DFT results

free-standing (111) slab of polar orthorhombic (Pca21) Hf0.5Zr0.5O2 with 5 cation layers, P ∥ c, alternating Hf/Zr planes, ε_biaxial = +1.5%, clean
functional: r2SCAN+rVV10
remark: not checked against measurements; the k-mesh can miss a band edge
electron affinity (EA) based on the bulk conduction band edge, on the face with positive polarisation charge: 2.13 eV
electron affinity E_vac − E_C (bulk E_C, surface with negative bound polarization charge): 3.41 eV

a free-standing (001) film of 6 cation layers cut from polar orthorhombic (Pca21) ZrO2, polar axis c, with 1 × (O replaced by N on the positive face and H⁺ added on the negative face) per 27 Å² cell
functional: HSE06 on r2SCAN+rVV10 geometries
remark: not checked against measurements; sensitive to the arrangement of H; the k-mesh can miss a band edge
electron affinity (EA) based on the bulk conduction band edge, on the face with positive polarisation charge: 3.45 eV
electron affinity E_vac − E_C (bulk E_C, surface with negative bound polarization charge): 1.95 eV

free-standing (111) slab of polar orthorhombic (Pca21) HfO2 with 5 cation layers, polar axis [001], H2O-covered surfaces (5 H2O/45 Å² each)
functional: one-shot HSE06 on r2SCAN+rVV10 orbitals and geometries
remark: not checked against measurements; some molecules are loosely bound and turn easily; sensitive to the arrangement of H; the k-mesh can miss a band edge
electron affinity (EA) based on the bulk conduction band edge, on the face with positive polarisation charge: -0.35 eV
electron affinity E_vac − E_C (bulk E_C, surface with negative bound polarization charge): 2.86 eV

free-standing (0001) film of 5 cation layers cut from layered hexagonal (P63/mmc) AlN, Miller indices referred to a 3.3 × 3.3 × 4.1 Å cell, clean surface
functional: r2SCAN+rVV10
remark: not checked against measurements; the k-mesh can miss a band edge
EA (bulk band edge, mean of both faces): 0.96 eV

anatase TiO2 (110) (bulk I41/amd, free-standing slab, 8 cation layers), unpassivated
functional: one-shot HSE06 on r2SCAN+rVV10 orbitals and geometries
remark: not checked against measurements; one-shot gaps come out too wide in this compound; the k-mesh can miss a band edge
EA (bulk band edge, mean of both faces): 3.83 eV